Compound  Case  Functional  Remark  Result
scission of surface-bound Ir(CH2CHCH2)2(CH2CHCH) into surface-bound Ir(CH2CHCH2)2 and CH2CHCH on Ir(211)  -  harmonic transition-state theory on optB88-vdW//rev-vdW-DF2  the same calculation in rev-vdW-DF2 missed its lab check on barriers  200 °C forward rate constant, log10(k/s⁻¹) 11.2; 300 °C forward rate constant, log10(k/s⁻¹) 11.6; 400 °C forward rate constant, log10(k/s⁻¹) 11.8; common logarithm of the rate constant of the back reaction in s⁻¹ per site, at 300 °C and unit coverages 4.6
reaction Si(CH3)(N(CH3)2)* → N(CH3)2* + SiCH3* on Mo(110)  -  harmonic transition-state theory on r2SCAN+rVV10//rev-vdW-DF2  the same calculation in rev-vdW-DF2 missed its lab check on barriers  200 °C forward rate constant, log10(k/s⁻¹) 10.4; 300 °C forward rate constant, log10(k/s⁻¹) 10.9; 400 °C forward rate constant, log10(k/s⁻¹) 11.2; common logarithm of the rate constant of the back reaction in s⁻¹ per site, at 300 °C and unit coverages 4.4
CH2C(CH)CH2O* + O* -> CH2C(C)CH2O* + OH* on Ru (10-15)  -  harmonic transition-state theory on optB88-vdW//rev-vdW-DF2  the same calculation in rev-vdW-DF2 missed its lab check on barriers  log10(kf/s⁻¹) at 200 °C, per site at unit coverages 1.5; log10(kf/s⁻¹) at 300 °C, per site at unit coverages 3.5; log10(kf/s⁻¹) at 400 °C, per site at unit coverages 5.0; common logarithm of the rate constant of the back reaction in s⁻¹ per site, at 300 °C and unit coverages 0.0
ring opening of adsorbed cyclo[C(CH)CCCHCH] to adsorbed CHCCHCHCC on the Si-terminated (011) surface of IrSi (lattice parameters b < a < c)  -  harmonic transition-state theory on optB88-vdW//rev-vdW-DF2  the same calculation in rev-vdW-DF2 missed its lab check on barriers; the barrier may be too low, as DFT didn't follow the whole path  200 °C forward rate constant, log10(k/s⁻¹) -5.8; 300 °C forward rate constant, log10(k/s⁻¹) -2.4; 400 °C forward rate constant, log10(k/s⁻¹) 0.0; log10(k_−1/s⁻¹), reverse step, T = 300 °C 9.2
decomposition of *RhCl(PF3) to *RhCl and *PF3 on CO-modified Rh(111) (CO coverage 4.0 nm⁻²)  cell cross-section 1.01 nm^2  harmonic transition-state theory on RPBE//rev-vdW-DF2  -  200 °C forward rate constant, log10(k/s⁻¹) 4.6; 300 °C forward rate constant, log10(k/s⁻¹) 6.0; 400 °C forward rate constant, log10(k/s⁻¹) 6.9; common logarithm of the rate constant of the back reaction in s⁻¹ per site, at 300 °C and unit coverages 5.0
the reaction CH2N* → CH2* + N* on Si-terminated hexagonal MoSi2(10-11)  -  harmonic transition-state theory on rev-vdW-DF2  this method missed its lab check on barriers  200 °C forward rate constant, log10(k/s⁻¹) 3.7; 300 °C forward rate constant, log10(k/s⁻¹) 5.4; 400 °C forward rate constant, log10(k/s⁻¹) 6.6; common logarithm of the rate constant of the back reaction in s⁻¹ per site, at 300 °C and unit coverages 3.5